Calculated properties

formula & symmetry & system & theory & remark & isotropic component of the germanium-73 hyperfine tensor [MHz] & anisotropic ⁷³Ge hyperfine coupling constant b (A∥ = a + 2b) [MHz] \\
\hline
zinc-blende SiGe & F-43m & interstitial Fe, an ordered alloy, charge +1, spin 3/2, about C3v symmetry, nucleus: Ge with 4 Si at 2.40 to 2.47 Å and 1 Fe at 2.78 Å, 2.78 Å from the atom with the most spin, mean of 3 alike & r2SCAN on HSE06 geometries & the isotropic part lacks core polarization & -3.63 & -0.59 \\
Ge-I & - & divacancy (V2) (VGe–VGe), at the measured lattice, charge -1, spin 1/2, about Cs symmetry, nucleus: Ge with 4 Ge at 2.45 to 2.50 Å, 2.5 Å from the atom with the most spin, mean of 2 alike, the lower in isotropic coupling's size of 2 such & DD-PBE0 on HSE06 geometries & this charge is never the stable one; may be spin-contaminated; the isotropic part lacks core polarization & -2.12 & -0.73 \\
rutile GeO$_{2}$ & P4$_{2}$/mnm & O-site vacancy (VO), charge +1, spin 1/2, about C2v symmetry, nucleus: Ge with 6 O at 1.87 to 1.95 Å, 3.41 Å from the atom with the most spin & DFT-HSE06 & this charge is never the stable one; the isotropic part lacks core polarization & -33.8 & -1.35 \\